Simulation summary

Calculations on a Zn atom (bonded to 3 O; 3.79 Å from the defect) at interstitial H (charge -1; as H on metal; nearest metals Ga at 1.6 Å, Zn at 1.7 Å, Ga at 3.1 Å, Ga at 3.1 Å and Ga at 3.1 Å) in low-density amorphous InGaZnO<sub>4</sub> (5.53 g/cm³) with r2SCAN (remark: such values missed their lab check; a learned potential made the glass; usually not the lowest form at this charge) yield a ⁶⁷Zn quadrupolar coupling constant C_Q of 50.3 MHz and an asymmetry parameter η of the electric field gradient tensor of 0.54.